DFT results

According to r²SCAN, AcIO4 (P21/c) has an O 2p PDOS per atom integrated over occupied states of 4.8 and an O 2p-band center vs. VBM (occupied states) of -2.54 eV.
According to r²SCAN, Ru2GeP (P21/c) has an elastic modulus c11 of 248 GPa, an elastic modulus c12 of 165 GPa, an elastic modulus c13 of 153 GPa, an elastic modulus c22 of 379 GPa, an elastic modulus c23 of 161 GPa and an elastic modulus c33 of 412 GPa.
At the r2SCAN shifted to the HSE06 gap level, PuLi4O5 (No. 87) shows a RI at 589 nm (polarization ⊥ c) of 2.15 and a refractive index along the c axis at 589 nm of 1.99.
At the r2SCAN with spin–orbit coupling level, Tl3Hg2Cl7 (I4/mmm) shows a spin splitting of the valence band of 0.00 meV, a spin-splitting parameter α of the valence band of 0.00 eV Å, a SOC-induced conduction-band spin splitting of 0.00 meV and a conduction-band spin-splitting coefficient α of 0.00 eV Å.